DFT results

ωB97M-V//r2SCAN+rVV10 run on otherwise H-passivated Si(001)-2×1 surface, reaction SiH2Cl* + H* → SiH2* + HCl(g) (elimination from an adsorbed fragment; the group's Cl leaves with the other site's H, and its Si atom bonds to that site) at the two atoms of one dimer (Si-SiH2Cl and Si-H), lateral cell area of 2.36 nm² (remark: not checked against measurements) finished: barrier height with respect to the start of the path = 2.97 eV, reverse barrier height with respect to the products in their adsorbed state = 0.85 eV
r2SCAN with a full core hole run on low-density non-crystalline InGaZnO4 (mass density 5.53 g/cm³), O atom (neighbours Zn at 1.91 Å (which has 4 O), Zn at 2.04 Å (5 O), Zn at 2.06 Å (4 O), In at 2.14 Å (6 O)), pristine structure from quench run 1, 1 eV line broadening, absolute energy scale set by the measured peak of ZnO (remark: such values missed their lab check; a learned potential made the glass) finished: O K-edge onset energy (σ = 0.25 Mb) = 532.00 eV, center of gravity of the O K-edge absorption from 528 to 548 eV = 538.42 eV, energy position of peak 1 of 4 in the O K-edge X-ray absorption near-edge structure = 534.2 eV, position of the 2nd of 4 oxygen K-edge absorption peaks = 539.0 eV, O K-edge absorption peak energy (3rd of 4 peaks) = 543.3 eV, X-ray absorption peak energy Ep (O K edge, 4th of 4 peaks) = 546.1 eV
HSE06 on r2SCAN geometries run on amorphous In-Ga-Zn oxide (In:Ga:Zn = 3:1:2), O atom (bonded to 3 In and 1 Zn; 3.89 Å from the defect) at interstitial H (charge +1; as a hydroxyl; nearest metals Zn at 2.3 Å, Zn at 2.4 Å, In at 2.6 Å, In at 2.6 Å and In at 2.8 Å) (remark: such values missed their lab check; a learned potential made the glass) finished: ¹⁷O quadrupole coupling constant (C_Q) = -2.26 MHz
r2SCAN+rVV10 run on Pt grown pseudomorphically on Hf(0001), 1 ML film (remark: the slab's magnetism may be an artefact) finished: vacuum level relative to the Fermi level = 4.31 eV, shortest bond from the contact layer to a substrate Hf atom = 2.66 angstrom, abs(μ_spin) per atom (Hirshfeld, top layer) = 0.00 μ_B, d-band center of the topmost atomic layer (EF = 0) = -2.57 eV
ωB97M-V//ωB97X-D3(BJ) run on gas-phase dissociation Pd(allyl)H⁻ → Pd(allyl)⁻ (rearranged) + H (remark: not checked against measurements) finished: ΔE_diss(0 K) = 2.76 eV
HSE06 on r2SCAN geometries run on amorphous In-Zn oxide (In:Zn = 1:2), Zn atom (bonded to 5 O at 1.98 to 2.20 Å), defect-free, quenched sample 2 (remark: such values missed their lab check; a learned potential made the glass; the sign means little, as η is near 1) finished: nuclear quadrupole coupling constant C_Q of ⁶⁷Zn = 13.7 MHz
optB88-vdW//rev-vdW-DF2 run on reaction 12/7 Ni2Si(s) + Ni(EtCp)2(g) → 1/7 Ni31Si12(s) + 19/2 C(s) + 9/2 CH4(g) (remark: this method missed its lab check, putting depositions too far uphill) finished: electronic reaction energy ΔEr = -6.09 eV, Gibbs free energy change at 200 °C for gaseous reactants and products each at 1 bar = -8.16 eV, Gibbs free energy change at 300 °C for gaseous reactants and products each at 1 bar = -8.53 eV, Gibbs free energy change at 400 °C for gaseous reactants and products each at 1 bar = -8.89 eV
rev-vdW-DF2 with HSE06 band edges run on ordered Hf0.5Zr0.5O2 [P21], La-for-Zr substitution (LaZr), chemically ordered alloy, elemental reservoirs (Δμi = 0 for all species) (remark: not checked against measurements) finished: defect formation energy at mid-gap = 1.55 eV, stable charge state q at midgap EF = -1 e